Simulation summary

G0W0@ωB97X-D3(BJ)//ωB97X-D3(BJ) run on gaseous Mo(OAc)3, name: tris(acetato)molybdenum (remark: not checked against measurements) finished: E_B of occupied level 7 (numbered from the HOMO, degenerate levels grouped) = 12.6 eV, E_B of occupied level 8 (numbered from the HOMO, degenerate levels grouped) = 13.9 eV, E_B of occupied level 9 (numbered from the HOMO, degenerate levels grouped) = 14.2 eV, E_B of occupied level 10 (numbered from the HOMO, degenerate levels grouped) = 14.6 eV, E_B of occupied level 11 (numbered from the HOMO, degenerate levels grouped) = 16.1 eV, E_B of occupied level 12 (numbered from the HOMO, degenerate levels grouped) = 16.2 eV
G0W0@ωB97X-D3(BJ)//ωB97X-D3(BJ) run on gaseous TaCl4(Me-amd), name: tetrachloro(N,N'-dimethylacetamidinato)tantalum (remark: not checked against measurements) finished: E_B of occupied level 7 (numbered from the HOMO, degenerate levels grouped) = 12.2 eV, E_B of occupied level 8 (numbered from the HOMO, degenerate levels grouped) = 12.5 eV, E_B of occupied level 9 (numbered from the HOMO, degenerate levels grouped) = 12.8 eV, E_B of occupied level 10 (numbered from the HOMO, degenerate levels grouped) = 13.3 eV, E_B of occupied level 11 (numbered from the HOMO, degenerate levels grouped) = 13.5 eV, E_B of occupied level 12 (numbered from the HOMO, degenerate levels grouped) = 13.8 eV
G0W0@ωB97X-D3(BJ)//ωB97X-D3(BJ) run on gaseous RhO(OH)2, name: dihydroxooxorhodium (remark: not checked against measurements) finished: E_B of occupied level 7 (numbered from the HOMO, degenerate levels grouped) = 12.9 eV, E_B of occupied level 8 (numbered from the HOMO, degenerate levels grouped) = 13.3 eV, E_B of occupied level 9 (numbered from the HOMO, degenerate levels grouped) = 13.9 eV, E_B of occupied level 10 (numbered from the HOMO, degenerate levels grouped) = 15.0 eV, E_B of occupied level 11 (numbered from the HOMO, degenerate levels grouped) = 15.5 eV, E_B of occupied level 12 (numbered from the HOMO, degenerate levels grouped) = 16.0 eV
G0W0@ωB97X-D3(BJ)//ωB97X-D3(BJ) run on gaseous CuCp(NCMe), name: (acetonitrile)(cyclopentadienyl)copper (remark: not checked against measurements) finished: E_B of occupied level 7 (numbered from the HOMO, degenerate levels grouped) = 12.7 eV, E_B of occupied level 8 (numbered from the HOMO, degenerate levels grouped) = 13.7 eV, E_B of occupied level 9 (numbered from the HOMO, degenerate levels grouped) = 16.1 eV, E_B of occupied level 10 (numbered from the HOMO, degenerate levels grouped) = 16.4 eV, E_B of occupied level 11 (numbered from the HOMO, degenerate levels grouped) = 16.8 eV, E_B of occupied level 12 (numbered from the HOMO, degenerate levels grouped) = 16.9 eV
G0W0@ωB97X-D3(BJ)//ωB97X-D3(BJ) run on gaseous SiMe3(OAc), name: (acetato)trimethylsilane finished: E_B of occupied level 7 (numbered from the HOMO, degenerate levels grouped) = 13.9 eV, E_B of occupied level 8 (numbered from the HOMO, degenerate levels grouped) = 14.2 eV, E_B of occupied level 9 (numbered from the HOMO, degenerate levels grouped) = 14.3 eV, E_B of occupied level 10 (numbered from the HOMO, degenerate levels grouped) = 14.6 eV, E_B of occupied level 11 (numbered from the HOMO, degenerate levels grouped) = 14.6 eV, E_B of occupied level 12 (numbered from the HOMO, degenerate levels grouped) = 15.2 eV
G0W0@ωB97X-D3(BJ)//ωB97X-D3(BJ) run on gaseous AlMeBr, name: bromo(methyl)aluminium (remark: not checked against measurements) finished: E_B of occupied level 7 (numbered from the HOMO, degenerate levels grouped) = 13.9 eV, E_B of occupied level 8 (numbered from the HOMO, degenerate levels grouped) = 14.4 eV, E_B of occupied level 9 (numbered from the HOMO, degenerate levels grouped) = 22.4 eV, E_B of occupied level 10 (numbered from the HOMO, degenerate levels grouped) = 23.7 eV
G0W0@ωB97X-D3(BJ)//ωB97X-D3(BJ) run on gaseous c-C4HF7, name: heptafluorocyclobutane finished: E_B of occupied level 7 (numbered from the HOMO, degenerate levels grouped) = 17.2 eV, E_B of occupied level 8 (numbered from the HOMO, degenerate levels grouped) = 17.5 eV, E_B of occupied level 9 (numbered from the HOMO, degenerate levels grouped) = 18.6 eV, E_B of occupied level 10 (numbered from the HOMO, degenerate levels grouped) = 19.4 eV, E_B of occupied level 11 (numbered from the HOMO, degenerate levels grouped) = 20.0 eV
G0W0@ωB97X-D3(BJ)//ωB97X-D3(BJ) run on gaseous PdO(OH), name: hydroxooxopalladium (remark: not checked against measurements) finished: E_B of occupied level 7 (numbered from the HOMO, degenerate levels grouped) = 12.9 eV, E_B of occupied level 8 (numbered from the HOMO, degenerate levels grouped) = 13.0 eV, E_B of occupied level 9 (numbered from the HOMO, degenerate levels grouped) = 13.8 eV, E_B of occupied level 10 (numbered from the HOMO, degenerate levels grouped) = 14.8 eV, E_B of occupied level 11 (numbered from the HOMO, degenerate levels grouped) = 15.3 eV, E_B of occupied level 12 (numbered from the HOMO, degenerate levels grouped) = 15.6 eV
G0W0@ωB97X-D3(BJ)//ωB97X-D3(BJ) run on gaseous ScI2(OH), name: hydroxodiiodoscandium (remark: not checked against measurements) finished: E_B of occupied level 7 (numbered from the HOMO, degenerate levels grouped) = 20.5 eV, E_B of occupied level 8 (numbered from the HOMO, degenerate levels grouped) = 30.7 eV
G0W0@ωB97X-D3(BJ)//ωB97X-D3(BJ) run on gaseous CF3OCH3, name: methyl trifluoromethyl ether finished: E_B of occupied level 7 (numbered from the HOMO, degenerate levels grouped) = 17.3 eV, E_B of occupied level 8 (numbered from the HOMO, degenerate levels grouped) = 17.5 eV
G0W0@ωB97X-D3(BJ)//ωB97X-D3(BJ) run on gaseous GaCl(OiPr), name: chloro(isopropoxo)gallium (remark: not checked against measurements) finished: E_B of occupied level 7 (numbered from the HOMO, degenerate levels grouped) = 11.8 eV, E_B of occupied level 8 (numbered from the HOMO, degenerate levels grouped) = 12.9 eV, E_B of occupied level 9 (numbered from the HOMO, degenerate levels grouped) = 13.1 eV, E_B of occupied level 10 (numbered from the HOMO, degenerate levels grouped) = 13.2 eV, E_B of occupied level 11 (numbered from the HOMO, degenerate levels grouped) = 13.5 eV, E_B of occupied level 12 (numbered from the HOMO, degenerate levels grouped) = 14.2 eV
G0W0@ωB97X-D3(BJ)//ωB97X-D3(BJ) run on gaseous Pb(OH)3, name: trihydroxolead (remark: not checked against measurements) finished: E_B of occupied level 7 (numbered from the HOMO, degenerate levels grouped) = 13.9 eV, E_B of occupied level 8 (numbered from the HOMO, degenerate levels grouped) = 14.3 eV, E_B of occupied level 9 (numbered from the HOMO, degenerate levels grouped) = 15.9 eV, E_B of occupied level 10 (numbered from the HOMO, degenerate levels grouped) = 17.6 eV, E_B of occupied level 11 (numbered from the HOMO, degenerate levels grouped) = 18.0 eV, E_B of occupied level 12 (numbered from the HOMO, degenerate levels grouped) = 29.7 eV